Calculated properties

At the ωB97M-V//ωB97X-D3(BJ) level, the gas-phase dissociative ionization e⁻ + Ta(NtBu)(OH)2 → Ta(OH)2 + NtBu⁺ (rearranged) + 2 e⁻ (remark: not checked against measurements; a ground state's spin is unsure) shows a thermochemical threshold at 0 K of 11.56 eV.